Computed values

| compound | symmetry | system | theory | binding energy of one added H atom [eV] | volume that one added H atom takes up [Å³] | change of the cell's net moment with one H atom added [μB] |
|---|---|---|---|---|---|---|
| Sc₂AsS | R3̄m, rhombohedral | H interstitial | DFT-PBEsol | -0.72 | 3.7 | 0.00 |